According to HSE06 + a hydrogenic model with r2SCAN's band mass, Si on Sb's site in GaAlSb2 [P-4m2] (an ordered alloy) (remark: spin-orbit coupling matters here, and is left out; not checked against measurements) has a transition level ε(−/0) measured from the VBM of 0.02 eV and a transition level ε(−/0) measured down from the CBM of 1.07 eV.
At the r2SCAN+rVV10 level, one Xe atom in amorphous GeSe2 (at one cell's lowest site, centred 3.56 Å from the nearest atom of the undisturbed glass, closest contact Xe to Se 3.78 Å, at rest) (remark: a learned potential made the glass) shows a Bader charge on Xe of 0.00 e, a displacement of the most displaced atom of the amorphous host of 0.28 Å and a deformation energy of the glass of 0.06 eV.
At the HISS level, C interstitial near the interface of SiO$_2$ on both c-plane faces of 4H-SiC (model no. 3) (depth 5.4 Å into 4H-SiC measured from interface 2, the (000$\bar{1}$) C face of 4H-SiC facing SiO$_2$, 1 C and 2 Si bonding partners at charge +2, 4 Si at charge -2) (remark: one site in one model; the defect moves or rebonds away from this site; its depth differs with its charge; the same calculation in HSE06 missed its lab check) shows a U_eff = E(q+1) + E(q−1) − 2E(q) at q = -1 of 0.25 eV.
At the r2SCAN+rVV10 level, a gain peak (mostly the rock of CH3 bonded to N; the 2nd highest in wavenumber of 3 such) in the infrared difference spectrum (after less before, reacting groups only, field normal to the surface, 20 cm-1 line width) of the step Ti(NMe2)4 → Ti(NMe2)3* + NMe2* on Ru(0001) + 1/4 ML O (hcp hollows, 2×2) (cell area 1.0 nm²) (remark: such values missed their lab check in r2SCAN+rVV10; the product may have lower forms) shows a harm. freq. of 1118 cm-1.
According to r2SCAN+rVV10 with HSE06 band edges, a titanium interstitial in cubic CdMg$_3$Te$_4$ [P$\bar{4}$3m, No. 215] (ordered alloy, at the chemical-potential limit that minimizes the defect formation energy, μ_Ti = -0.69 eV referenced to the element) (remark: a lower state may be missing; not checked against measurements) has a formation energy with the Fermi level at midgap of 1.84 eV.
According to r2SCAN ΔSCF, a Ga atom (neighbours O at 1.82, 1.86 and 1.88 Å; H at 1.55 Å; nearest metal Ga at 3.14 Å; 1.55 Å from the defect) at an O vacancy holding one H (charge +1; as H on metal; the missing O was bonded to 3 Ga; nearest metals Ga at 1.8 Å, Ga at 2.3 Å, Ga at 3.1 Å, Zn at 3.1 Å and Ga at 3.5 Å) in a-GaZnO (Ga:Zn = 5:1) (remark: not checked against measurements; a learned potential made the glass; without the cell's charged background, about 0.2 eV higher per unit of positive charge) has a Ga 2p core-level shift (CLS) from the mean Ga binding energy in the pristine film of 0.20 eV.
According to HISS, Ti on Si's site in Si2N2O [Cmc21] (net spin 2 μB at charge -2 and 1 μB at charge -3, in a metastable form at charge -2) (remark: one charge is never the lowest (negative U); such values missed their lab check) has a vertical photoluminescence energy for electron capture at charge -2 of 1.61 eV, a Franck-Condon photoionization energy for electron release from charge -3 of 4.19 eV, an E$_{em}$ for hole capture at q = -3 (vertical, if radiative) of 3.24 eV and a vertical optical transition energy for hole ionization at q = -2 of 5.82 eV.
At the LAK with a full core hole on r2SCAN geometries level, an O atom (neighbours Zn at 1.93 Å (which has 5 O), In at 2.06 Å (6 O), In at 2.07 Å (5 O)) in amorphous In-Ga-Zn oxide (In:Ga:Zn = 4:2:3) (defect-free, quenched sample 5, 1 eV broadening, energy scale calibrated to ZnO's measured peak) (remark: such values missed their lab check; a learned potential made the glass) shows an O K-edge onset energy (σ = 0.25 Mb) of 531.54 eV, an O K-edge XAS centroid (528–548 eV) of 538.44 eV, a location of the 1st of 3 maxima in the O K-edge absorption cross-section of 533.0 eV, an O K-edge NEXAFS peak energy (2nd peak out of 3) of 536.0 eV and a photon energy at the 3rd of 3 O K-edge absorption maxima of 538.3 eV.